1. trigonal Sn$_2$Si$_5$Ge in #156, +0.5% [11-20] uniaxial strain: GFN1-xTB (tight binding) volume 25 Å^3/atom